## iridium oxide [Pa-3], selenium incorporated on the iridium sublattice, 6.25% Se
r²SCAN results
length of lattice vector a: 4.889 Å
average of the 6 shortest interatomic distances from the doping site: 2.042 Å
volume change per atom: 0.541 %